First-principles data

Task: estimate the r²SCAN result for Pt2ScSi in Cmcm.
Answer: electronic density of states N(EF) with SO coupling 0.25 per eV per atom and cohesive energy with SOC 5.93 eV per atom

Q: What does r²SCAN give for In4IrNiSr2 in Amm2?
A: The electronic density of states N(EF) with SO coupling is 0.48 per eV per atom.

Task: estimate the r²SCAN result for BaIr2Ga5 in Immm.
Answer: electronic density of states N(EF) with SO coupling 0.38 per eV per atom

Task: estimate the r²SCAN result for AlIr2Mg in P4/mmm.
Answer: electronic density of states N(EF) with SO coupling 0.27 per eV per atom and cohesive energy with SOC 5.26 eV per atom

Q: What does r²SCAN give for Hf5Fe4Ni in P4/mmm?
A: The electronic density of states N(EF) with SO coupling is 0.43 per eV per atom and the cohesive energy with SOC is 5.51 eV per atom.

Task: estimate the r²SCAN result for Au2Pt in C2/m.
Answer: electronic density of states N(EF) with SO coupling 0.48 per eV per atom

Task: estimate the r²SCAN result for AlBa3O9Sb2 in P-3m1.
Answer: electronic density of states N(EF) with SO coupling 0.06 per eV per atom

Q: What does r²SCAN give for Ba2In4IrNi in Amm2?
A: The electronic density of states N(EF) with SO coupling is 0.51 per eV per atom.

Task: estimate the r²SCAN result for Y6AuP2Se3 in C2/m.
Answer: electronic density of states N(EF) with SO coupling 0.41 per eV per atom

Q: What does r²SCAN give for Mg5Pt6Sn in Cmmm?
A: The electronic density of states N(EF) with SO coupling is 0.21 per eV per atom.

Q: What does r²SCAN give for CeInPt in P-62m?
A: The electronic density of states N(EF) with SO coupling is 1.47 per eV per atom.

Task: estimate the r²SCAN result for Pt4Sn12Sr in Im-3.
Answer: electronic density of states N(EF) with SO coupling 0.47 per eV per atom

Q: What does r²SCAN give for GeRh4Sn3 in Pm?
A: The electronic density of states N(EF) with SO coupling is 0.39 per eV per atom.

Q: What does r²SCAN give for Au13Cu3 in Amm2?
A: The electronic density of states N(EF) with SO coupling is 0.28 per eV per atom.

Q: What does r²SCAN give for C2NNb4Sn in P-6m2?
A: The electronic density of states N(EF) with SO coupling is 0.38 per eV per atom.

Task: estimate the r²SCAN result for HgLi4NiSn2 in P-4m2.
Answer: electronic density of states N(EF) with SO coupling 0.28 per eV per atom